Simulation summary

tetragonal Ti$_{4}$N$_{3}$ (I4/mmm, No. 139) | SevenNet-0 (machine-learned potential) | lowest optical phonon at the zone centre (negative if imaginary) 184.8 cm⁻¹
rhombohedral Sr$_{2}$TeI$_{2}$ (R$\bar{3}$m, No. 166) | vdW-DF-cx | lowest optical phonon at the zone centre (negative if imaginary) 48.72 cm⁻¹
orthorhombic HgCa$_{2}$O$_{3}$ (Immm, No. 71) | MACE-MPA-0 (machine-learned potential) | lowest optical phonon at the zone centre (negative if imaginary) 65.12 cm⁻¹
tetragonal Cu$_{2}$Co$_{2}$MoTa$_{3}$ (P4mm, No. 99) | hybrid DFT (HSE06) | lowest optical phonon at the zone centre (negative if imaginary) 76.17 cm⁻¹
trigonal OsWKO$_{6}$ (P312, No. 149) | PET-OMat-S (machine-learned potential) | lowest optical phonon at the zone centre (negative if imaginary) 84.70 cm⁻¹
orthorhombic Ni$_{4}$Au (Immm, No. 71) | MACE-MPA-0 (machine-learned potential) | lowest optical phonon at the zone centre (negative if imaginary) 95.38 cm⁻¹
rhombohedral MoHf$_{4}$ (R$\bar{3}$m, No. 166) | DFT-PBEsol | lowest optical phonon at the zone centre (negative if imaginary) 76.50 cm⁻¹
tetragonal GaAlMn$_{2}$ (P4/mmm, No. 123) | DFT-PBEsol | lowest optical phonon at the zone centre (negative if imaginary) 193.0 cm⁻¹
tetragonal AlKSe$_{2}$ (I4/mcm, No. 140) | DFT-PBEsol | lowest optical phonon at the zone centre (negative if imaginary) 79.46 cm⁻¹
UFe3B2 (P6/mmm) | DFT (r2SCAN) | lowest optical phonon at the zone centre (negative if imaginary) -54.64 cm⁻¹
orthorhombic Al$_{4}$NiMn$_{3}$ (Pmmm, No. 47) | PET-OMat-S (machine-learned potential) | lowest optical phonon at the zone centre (negative if imaginary) -67.48 cm⁻¹
rhombohedral As, uniaxially strained by +1% along [1$\bar{1}$00] | DFT (LDA) | lowest optical phonon at the zone centre (negative if imaginary) 155.3 cm⁻¹
orthorhombic Pb$_{2}$Cd$_{2}$SeTe$_{3}$ (Fmm2, No. 42) | PET-OMAD-S (machine-learned potential) | lowest optical phonon at the zone centre (negative if imaginary) 22.27 cm⁻¹
orthorhombic C$_{12}$H$_{4}$N$_{4}$S$_{3}$ (Pna2$_{1}$, No. 33), pressurized to 1.5 GPa | r2SCAN+D3(BJ) | lowest optical phonon at the zone centre (negative if imaginary) 26.70 cm⁻¹
orthorhombic Al$_{2}$GaPAs$_{2}$ (Imm2, No. 44) | DFT-PBEsol | lowest optical phonon at the zone centre (negative if imaginary) 90.45 cm⁻¹ | mean electronic relative permittivity 10.10 | long-wavelength refractive index (mean over directions) 3.179
MoWFe2As4 (Pm) | PET-OMat-S (machine-learned potential) | lowest optical phonon at the zone centre (negative if imaginary) 83.36 cm⁻¹